Calculated properties

| Formula | Space group | experiment | Theory | Result |
|---|---|---|---|---|
| YHfONTe | P-3m1 | - | r2SCAN | crystal density 8.03 g cm⁻³; ΔE vs. competing phases 105 meV per atom; E_coh 6.45 eV/atom |
| Tl12Ti5O16 | I23 | - | r2SCAN | crystal density 6.23 g cm⁻³; ΔE vs. competing phases 169 meV per atom; E_coh 4.62 eV/atom |
| Zr3Os2AuSb3 | Imm2 | - | PBEsol | crystal density 10.53 g cm⁻³; ΔE vs. competing phases 16 meV per atom |
| Pt3Hf4SnS16 | R-3m | - | r²SCAN+rVV10 | crystal density 6.17 g cm⁻³; ΔE vs. competing phases 10 meV per atom; E_coh 5.21 eV/atom |
| Cs2SbBr6 | Fm-3m | - | r²SCAN+rVV10 | crystal density 4.60 g cm⁻³; ΔE vs. competing phases -32 meV per atom; E_coh 2.80 eV/atom; density of states at the Fermi energy 0.38 per eV per atom |
| OsIr7Al8 | Pm-3m | - | r2SCAN | crystal density 13.59 g cm⁻³; ΔE vs. competing phases -4 meV per atom; E_coh 6.43 eV/atom; density of states at the Fermi energy 0.10 per eV per atom |
| AcCoC2 | P41 | - | r²SCAN+rVV10 | crystal density 8.94 g cm⁻³; ΔE vs. competing phases 6 meV per atom; E_coh 6.26 eV/atom |
| stolzite (PbWO4) | - | density = 8.28 g/cm³ (tetragonal) | r2SCAN | crystal density 8.36 g cm⁻³; ΔE vs. competing phases -66 meV per atom; E_coh 5.78 eV/atom |
| Si2S | P63/mmc | - | r²SCAN+D4 | crystal density 2.24 g cm⁻³; ΔE vs. competing phases 420 meV per atom; density of states at the Fermi energy 0.08 per eV per atom |
| AlSn6O8 | F-43m | - | r2SCAN | crystal density 5.39 g cm⁻³; ΔE vs. competing phases 132 meV per atom; E_coh 4.69 eV/atom; density of states at the Fermi energy 0.29 per eV per atom |
| ScC | Immm | ScC (Fm-3m): density = 3.59 g/cm³ | PBEsol | crystal density 3.79 g cm⁻³; density of states at the Fermi energy 0.50 per eV per atom |
| cinnabar (HgS) | - | density = 8.09 g/cm³ (red, 298 K); HgS (phase not stated): cohesive energy = 398.3 kJ/mol (enthalpy of atomisation at 298 K) | r²SCAN+rVV10 | crystal density 8.11 g cm⁻³; ΔE vs. competing phases -158 meV per atom; E_coh 2.15 eV/atom |
| Fe3Pd2 | P4/mmm | - | r2SCAN | crystal density 9.44 g cm⁻³; ΔE vs. competing phases 14 meV per atom; E_coh 4.53 eV/atom; density of states at the Fermi energy 0.63 per eV per atom |
| Ge4TeO11 | P-1 | - | r2SCAN | crystal density 6.33 g cm⁻³; ΔE vs. competing phases 59 meV per atom; E_coh 4.60 eV/atom |
| YbNiSi2 | Cmcm | - | r2SCAN | crystal density 7.48 g cm⁻³; ΔE vs. competing phases -31 meV per atom; E_coh 4.77 eV/atom; density of states at the Fermi energy 0.59 per eV per atom |
| Ba4Pb3Ti4Nb4O24 | R-3m | - | r2SCAN | crystal density 6.84 g cm⁻³; ΔE vs. competing phases 55 meV per atom; E_coh 6.21 eV/atom; density of states at the Fermi energy 0.20 per eV per atom |
| Sr7LaPt2 | C2 | - | r2SCAN | crystal density 4.20 g cm⁻³; E_coh 3.25 eV/atom |
| LaPdAs | P63/mmc | - | PBEsol | crystal density 8.19 g cm⁻³; ΔE vs. competing phases -63 meV per atom; density of states at the Fermi energy 0.19 per eV per atom |
| Ca2Pd4Sn3 | Cmce | - | r2SCAN | crystal density 7.67 g cm⁻³; ΔE vs. competing phases 12 meV per atom; E_coh 4.11 eV/atom; density of states at the Fermi energy 0.39 per eV per atom |
| Ni6SiO8 | Fm-3m | - | r2SCAN | crystal density 6.01 g cm⁻³; E_coh 5.21 eV/atom |
| ZrWO4 | I41/amd | - | r²SCAN+U | crystal density 8.87 g cm⁻³; ΔE vs. competing phases 42 meV per atom |
| hexagonal RhB | - | - | r2SCAN | crystal density 9.35 g cm⁻³; ΔE vs. competing phases -64 meV per atom; E_coh 6.25 eV/atom; density of states at the Fermi energy 0.13 per eV per atom |
| (NO)2(B2F7)(BF4) | C2 | - | r²SCAN+rVV10 | crystal density 2.22 g cm⁻³; ΔE vs. competing phases -11 meV per atom; E_coh 4.67 eV/atom |
| Li2Ge2S5 | Pmm2 | - | r²SCAN+D4 | crystal density 2.81 g cm⁻³; ΔE vs. competing phases 24 meV per atom |
| LiTaRhIn | F-43m | - | r2SCAN | crystal density 10.77 g cm⁻³; ΔE vs. competing phases 51 meV per atom |
| Y2GeO5 | Pnma | Y2GeO5 (phase not stated): density = 4.83 g/cm³ | r2SCAN | crystal density 5.25 g cm⁻³; ΔE vs. competing phases -1 meV per atom; E_coh 6.47 eV/atom |
| BiB3O6 | Pca21 | BiB3O6 (C2): density = 4.9 g/cm³ | r2SCAN | crystal density 6.30 g cm⁻³; ΔE vs. competing phases -13 meV per atom; E_coh 6.09 eV/atom |
| K2Si4O9 | C2/m | K2Si4O9 (phase not stated): density = 2.335 g/cm³ | r2SCAN | crystal density 2.38 g cm⁻³; ΔE vs. competing phases 26 meV per atom; E_coh 5.90 eV/atom |
| A15 Ti3Sb | - | - | r2SCAN | crystal density 6.17 g cm⁻³; ΔE vs. competing phases -31 meV per atom; E_coh 4.59 eV/atom; density of states at the Fermi energy 0.64 per eV per atom |
| CsTi3GeBi4 | P6/mmm | - | r2SCAN | crystal density 7.16 g cm⁻³; ΔE vs. competing phases 91 meV per atom; E_coh 3.45 eV/atom; density of states at the Fermi energy 0.44 per eV per atom |
| LiFeInWO6 | P1 | - | r²SCAN+U | crystal density 6.85 g cm⁻³; ΔE vs. competing phases 61 meV per atom |
| Zr2Ti2Mo | R-3m | - | r2SCAN | crystal density 6.47 g cm⁻³; ΔE vs. competing phases 42 meV per atom; E_coh 5.29 eV/atom; density of states at the Fermi energy 0.87 per eV per atom |